triclinic In2Au3Sb2 in P-1 | PBEsol | density of states within about 0.4 eV of the Fermi energy: 0.372 states/eV per atom
orthorhombic PtSi2 in Pnnm, Ga(Si), site fraction 1/16 | HSE06 | density of states within about 0.4 eV of the Fermi energy: 0.263 states/eV per atom
hexagonal Ni3Pt2Y in P6/mmm | r2SCAN+rVV10 | density of states within about 0.4 eV of the Fermi energy: 0.780 states/eV per atom | spin polarization near EF: -43.83 % | largest local magnetic moment (spin contribution): 0.647 Bohr magnetons
orthorhombic SnHgLa4AgMg in Pmmm | HSE06 | density of states within about 0.4 eV of the Fermi energy: 0.772 states/eV per atom | Voigt–Reuss–Hill shear modulus: 20.65 GPa | Hill Young's modulus EH: 53.87 GPa | ω_max(Γ) of the simulation cell: 193.1 cm^-1 | Poisson's ratio νH in the Hill approximation: 0.305 | speed of sound (longitudinal, polycrystalline): 3.259 km/s